crystal  case  theory  initial-state Bader charge of Hf (no core hole) [e]  Bader charge of Hf with the core hole (hole charge included) [e]
bare monoclinic HfO2(-111)  surface Hf atom (bonded to 6 O and H, and to C of the adsorbate; 0.8 Å below the adsorbate-free surface's top heavy atom) beside intact adsorbed GaEt3, coverage 0.76 per nm²  r2SCAN on r2SCAN+rVV10 geometries  2.64  2.73